Calculated properties

Q: What does r2SCAN+rVV10 give for a 1T-PtSe2-monolayer-supported Zn3 cluster (lowest form found, unreacted with the surface) (remark: this method missed its lab check)?
A: The energy gain per atom on clustering of isolated adatoms (positive if clustering is favourable) is 0.23 eV, the energy to remove one atom from the cluster as an isolated adatom is 0.43 eV, the ΔE per atom relative to bulk metal is 1.12 eV and the cluster binding energy per atom with respect to atoms in vacuum (> 0 if bound) is 0.57 eV.

Task: estimate the PBEsol result for a 6-atom In cluster on bare Ge(100), with buckled dimers (p(2×2)) (lowest form found, unreacted with the surface) (remark: the same calculation in r2SCAN+rVV10 missed its lab check; the flat form isn't level).
Answer: energy gain per atom on clustering of isolated adatoms (positive if clustering is favourable) 0.27 eV, energy to remove one atom from the cluster as an isolated adatom 0.18 eV, cluster binding energy per atom with respect to atoms in vacuum (> 0 if bound) 2.85 eV, ΔE of fission into supported clusters of size 4 and 2 0.03 eV and ΔE of fission into supported clusters of size 3 and 3 0.22 eV